Simulation summary

Within r²SCAN+rVV10, monoclinic AcBiK$_{2}$Te$_{4}$ (space group P2/m, No. 10) is found to have an EFG tensor eigenvalue V$_{zz}$ for Bi of 5.15 ×10²¹ V/m², an EFG asymmetry parameter η at the Bi site of 0.87, an abs(C$_{Q}$) for Bi of 52.5 MHz, a max. NQR freq. (Bi) of 8.19 MHz, an EFG tensor eigenvalue V$_{zz}$ for Ac of 6.13 ×10²¹ V/m² and an EFG asymmetry parameter η at the Ac site of 0.58.
orthorhombic MgS$_{4}$Y$_{2}$ (space group Cmc2$_{1}$, No. 36) was studied in DFT (r2SCAN), where its EFG tensor eigenvalue V$_{zz}$ for Mg equals -0.60 ×10²¹ V/m², its EFG asymmetry parameter η at the Mg site equals 0.25, its abs(C$_{Q}$) for Mg equals 2.90 MHz and its max. NQR freq. (Mg) equals 0.859 MHz.
Within r²SCAN+rVV10, Rb2InI3 (space group C2/m) is found to have an EFG tensor eigenvalue V$_{zz}$ for In of 0.20 ×10²¹ V/m², an EFG asymmetry parameter η at the In site of 0.08, an abs(C$_{Q}$) for In of 3.78 MHz and a max. NQR freq. (In) of 0.630 MHz.
trigonal Ga$_{2}$MgPt$_{2}$Y (space group P$\bar{3}$m1, No. 164) was studied in DFT (r2SCAN), where its EFG tensor eigenvalue V$_{zz}$ for Ga equals 11.4 ×10²¹ V/m², its EFG asymmetry parameter η at the Ga site equals 0.00, its abs(C$_{Q}$) for Ga equals 47.3 MHz and its max. NQR freq. (Ga) equals 23.6 MHz.
Within DFT (r2SCAN), Tl(HF)2(AsF6) (space group C2/m) is found to have an EFG tensor eigenvalue V$_{zz}$ for H of 3.63 ×10²¹ V/m², an EFG asymmetry parameter η at the H site of 0.00, an abs(C$_{Q}$) for H of 0.251 MHz and a max. NQR freq. (H) of 0.188 MHz.
Within DFT (r2SCAN), NiPd4Ag (space group P4/mmm) is found to have an EFG tensor eigenvalue V$_{zz}$ for Ni of 3.29 ×10²¹ V/m², an EFG asymmetry parameter η at the Ni site of 0.00, an abs(C$_{Q}$) for Ni of 12.9 MHz, a max. NQR freq. (Ni) of 6.45 MHz, an EFG tensor eigenvalue V$_{zz}$ for Ag of -1.64 ×10²¹ V/m² and an EFG asymmetry parameter η at the Ag site of 0.00.
trigonal Li$_{2}$N$_{2}$Pu (space group P$\bar{3}$m1, No. 164) was studied in DFT (r2SCAN), where its EFG tensor eigenvalue V$_{zz}$ for Li equals -0.09 ×10²¹ V/m², its EFG asymmetry parameter η at the Li site equals 0.09, its abs(C$_{Q}$) for Li equals 0.087 MHz, its max. NQR freq. (Li) equals 0.043 MHz, its EFG tensor eigenvalue V$_{zz}$ for N equals 0.43 ×10²¹ V/m² and its EFG asymmetry parameter η at the N site equals 0.57.
Within DFT (r2SCAN), orthorhombic AlHo$_{2}$ (space group Pnma, No. 62) is found to have an EFG tensor eigenvalue V$_{zz}$ for Al of -1.00 ×10²¹ V/m², an EFG asymmetry parameter η at the Al site of 0.53, an abs(C$_{Q}$) for Al of 3.54 MHz and a max. NQR freq. (Al) of 1.01 MHz.
monoclinic AgBiCsRb (space group P2$_{1}$/m, No. 11) was studied in r²SCAN+rVV10, where its EFG tensor eigenvalue V$_{zz}$ for Cs equals -5.86 ×10²¹ V/m², its EFG asymmetry parameter η at the Cs site equals 0.02, its abs(C$_{Q}$) for Cs equals 0.486 MHz, its max. NQR freq. (Cs) equals 0.104 MHz, its EFG tensor eigenvalue V$_{zz}$ for Rb equals 1.46 ×10²¹ V/m² and its EFG asymmetry parameter η at the Rb site equals 0.25.
hexagonal Mn$_{3}$O$_{8}$Sb (space group P6$_{3}$mc, No. 186) was studied in r²SCAN+U, where its EFG tensor eigenvalue V$_{zz}$ for Mn equals 2.53 ×10²¹ V/m², its EFG asymmetry parameter η at the Mn site equals 0.67, its abs(C$_{Q}$) for Mn equals 20.2 MHz, its max. NQR freq. (Mn) equals 5.65 MHz, its EFG tensor eigenvalue V$_{zz}$ for Sb equals -4.96 ×10²¹ V/m² and its EFG asymmetry parameter η at the Sb site equals 0.00.
orthorhombic Ba$_{3}$BiP (space group Pnma, No. 62) was studied in r²SCAN+rVV10, where its EFG tensor eigenvalue V$_{zz}$ for Bi equals -11.8 ×10²¹ V/m², its EFG asymmetry parameter η at the Bi site equals 0.04, its abs(C$_{Q}$) for Bi equals 120 MHz, its max. NQR freq. (Bi) equals 20.0 MHz, its EFG tensor eigenvalue V$_{zz}$ for P equals 1.28 ×10²¹ V/m² and its EFG asymmetry parameter η at the P site equals 0.58.
TbRuB2 (space group Pnma) was studied in DFT (r2SCAN), where its EFG tensor eigenvalue V$_{zz}$ for Ru equals 6.55 ×10²¹ V/m², its EFG asymmetry parameter η at the Ru site equals 0.78, its abs(C$_{Q}$) for Ru equals 72.9 MHz, its max. NQR freq. (Ru) equals 20.0 MHz, its EFG tensor eigenvalue V$_{zz}$ for B equals 0.26 ×10²¹ V/m² and its EFG asymmetry parameter η at the B site equals 0.90.
rhombohedral InTe$_{2}$Y (space group R$\bar{3}$m, No. 166) was studied in r²SCAN+rVV10, where its EFG tensor eigenvalue V$_{zz}$ for Y equals -0.64 ×10²¹ V/m², its EFG asymmetry parameter η at the Y site equals 0.00, its EFG tensor eigenvalue V$_{zz}$ for In equals -0.95 ×10²¹ V/m², its EFG asymmetry parameter η at the In site equals 0.00, its abs(C$_{Q}$) for In equals 17.8 MHz and its max. NQR freq. (In) equals 2.96 MHz.
tetragonal As$_{4}$CuNi$_{3}$Y$_{2}$ (space group P$\bar{4}$m2, No. 115) was studied in DFT (r2SCAN), where its EFG tensor eigenvalue V$_{zz}$ for Y equals -0.63 ×10²¹ V/m², its EFG asymmetry parameter η at the Y site equals 0.74, its EFG tensor eigenvalue V$_{zz}$ for Cu equals 0.27 ×10²¹ V/m², its EFG asymmetry parameter η at the Cu site equals 0.00, its abs(C$_{Q}$) for Cu equals 1.43 MHz and its max. NQR freq. (Cu) equals 0.714 MHz.
Within DFT (r2SCAN), tetragonal InO$_{8}$P$_{2}$Sc (space group I$\bar{4}$m2, No. 119) is found to have an EFG tensor eigenvalue V$_{zz}$ for Sc of -0.40 ×10²¹ V/m², an EFG asymmetry parameter η at the Sc site of 0.00, an abs(C$_{Q}$) for Sc of 2.11 MHz, a max. NQR freq. (Sc) of 0.452 MHz, an EFG tensor eigenvalue V$_{zz}$ for In of -0.86 ×10²¹ V/m² and an EFG asymmetry parameter η at the In site of 0.00.
tetragonal CoGa$_{2}$Ti$_{2}$ (space group I4$_{1}$/amd, No. 141) was studied in DFT (r2SCAN), where its EFG tensor eigenvalue V$_{zz}$ for Ti equals 4.87 ×10²¹ V/m², its EFG asymmetry parameter η at the Ti site equals 0.52, its abs(C$_{Q}$) for Ti equals 29.1 MHz, its max. NQR freq. (Ti) equals 6.05 MHz, its EFG tensor eigenvalue V$_{zz}$ for Co equals 2.48 ×10²¹ V/m² and its EFG asymmetry parameter η at the Co site equals 0.00.